1. FePtSb [P-62m]: PBE (remark: doubtful) density of states within about 0.2 eV of the Fermi level 1.206 states/eV per atom
2. C15 ZrZn2 [#227]: rev-vdW-DF2 density of states within about 0.2 eV of the Fermi level 1.270 states/eV per atom
3. intermetallic PtTi [#221], fixed CoTi cell: PBE density of states within about 0.2 eV of the Fermi level 1.268 states/eV per atom, mean Fermi velocity 4.506 10⁵ m/s
4. barium palladium oxide BaPdO2 [#123]: PBE (remark: doubtful) density of states within about 0.2 eV of the Fermi level 0.484 states/eV per atom
5. Mg2GeZnS4 [#99], sheared by +3% between the [100] and [001] axes: LDA (remark: doubtful: the cells may differ in a second way, such as a distortion that only some of them made, so their differences needn't come from the stated change) density of states within about 0.2 eV of the Fermi level 0.049 states/eV per atom, energy relative to the unstrained cell 2.121 meV/atom
6. Hg2Sb2Te5 [#164], -2% biaxial strain parallel to (0001): LDA (remark: doubtful) density of states within about 0.2 eV of the Fermi level 0.286 states/eV per atom
7. TiWC2 [R-3m]: PBE density of states within about 0.2 eV of the Fermi level 0.354 states/eV per atom
8. SnSTe [#160], fixed WSTe cell: PBE density of states within about 0.2 eV of the Fermi level 0.541 states/eV per atom, mean Fermi velocity 8.357 10⁵ m/s